With optB88-vdW//rev-vdW-DF2, we obtain for dissociative splitting of B2(ads) to 2 B(ads) over Si-terminated TaSi2 (10-12) (remark: the same calculation in rev-vdW-DF2 missed its lab check; the surface itself rearranges; a lower path, on which other bonds change too, may exist) a forward barrier Ea,fwd, referenced to the adsorbed reactant of 0.95 eV.
Calculations on O-doped wurtzite Al0.67Sc0.33N with O on 6.25% of anion sites and charge-compensating vacancies on 2.08% of cation sites (zero external stress, random alloy modelled by one Al31Sc16N45O3 SQS, no domain walls) with r²SCAN (remark: the same calculation in r2SCAN+rVV10 missed its lab check) yield a d33 of 18.6 pm/V, a d31 of -6.6 pm/V, a d15 of -2.4 pm/V and a d33,f (clamped film, along c) of 10.92 pm/V.
With detailed balance with unit sticking on r2SCAN+rVV10//rev-vdW-DF2, we obtain for H2O on a ScSi(010) surface terminated by both Sc and Si atoms (indexed with c < a < b) (remark: the same calculation in rev-vdW-DF2 missed its lab check on binding energies) a log10(kd/s⁻¹) for desorption at 200 °C of 5.7, a log10(kd/s⁻¹) for desorption at 300 °C of 7.3 and a log10(kd/s⁻¹) for desorption at 400 °C of 8.3.
With HSE06 on r2SCAN geometries, we obtain for a Zn atom (bonded to 4 O; 3.50 Å from the defect) at an O vacancy holding one H (charge +1; as H on metal; the missing O was bonded to 1 In, 1 Ga and 1 Zn; nearest metals Zn at 1.9 Å, In at 2.1 Å, Ga at 2.7 Å, Zn at 3.4 Å and Zn at 3.4 Å) in low-density a-InGaZnO4 model with ρ = 5.53 g·cm⁻³ (remark: such values missed their lab check; a learned potential made the glass; includes a lasting rearrangement of the glass) a C_Q (e²qQ/h) of ⁶⁷Zn of 31.4 MHz.